DFT results

La5GdN6 (P1, #1) | r²SCAN | electron mass (at 18° from [1−10]) 0.46 m_e | electron mass (along [011]) 1.1 m_e | electron mass (at 18° from [11−1]) 4.0 m_e
Mg2PdAg (P4/mmm, #123) | r²SCAN (remark: metallic, and in good metals electrons carry most of the heat) | bulk over shear modulus 2.63 | longitudinal sound speed 4.41 km/s | transverse sound speed 2.21 km/s | mean sound speed 2.48 km/s | Debye temperature 288 K | minimum lattice thermal conductivity 0.75 W/(m K)
K3Cu3Ta2S8 (C2/c) | r2SCAN+rVV10 | bulk over shear modulus 1.89 | longitudinal sound speed 3.01 km/s | transverse sound speed 1.68 km/s | mean sound speed 1.87 km/s | Debye temperature 192 K | minimum lattice thermal conductivity 0.42 W/(m K)
Pb3CdCl8 (C222) | r2SCAN+rVV10 | distance to the next valence band 0.75 eV
Pd3AuZn8 (C2/m, #12) | r²SCAN | electrons per atom (filled shells, Pd 4d) 9.6 | band centre from the Fermi level (filled shells, Pd 4d) -3.40 eV | electrons per atom (filled shells, Au 5d) 9.8 | band centre from the Fermi level (filled shells, Au 5d) -5.31 eV | electrons per atom (filled shells, Zn 3d) 10 | band centre from the Fermi level (filled shells, Zn 3d) -7.84 eV
Ag2Au4Al (Cmmm, #65) | r²SCAN | states at Fermi level with spin-orbit coupling 0.25 per eV per atom
Sc3Pd2Cu (P4/mmm) | r²SCAN | bulk modulus 112 GPa
TbRh2B2C (I4/mmm) | r²SCAN | resistivity times mean free path along worst axis 15.3 ×10⁻¹⁶ Ω m²